compound & case & functional & remark & transition-state energy relative to the neutral site plus a free H atom [eV] \\
\hline
O vacancy near the interface of SiO2 on 4H-SiC, polar (0001)/(000-1) faces & 3.5 Å into the amorphous SiO2 from interface 1, the Si face, (0001), of 4H-SiC against SiO2, total charge 0, reaction: Si-Si + a free H atom → Si• + H-Si, or a bridge of H & HISS & one path at one site in one model; not checked against measurements & 0.42 \\
regular Si-O bond near the interface of HfO2/nitrided SiO2 on Si(001) & 1.4 Å into the amorphous SiO2 from interface 2, the first interface of SiO2 with HfO2, total charge 0, reaction: among the atoms of Si-O + a free H atom, a step that breaks Hf-O and Hf-O and forms Hf-O, Hf-O, Hf-O and O-H & r2SCAN+rVV10 & one path at one site in one model; a more direct path may be much lower; the path may cross electronic states; may include a change elsewhere in the stack; not checked against measurements & 0.87 \\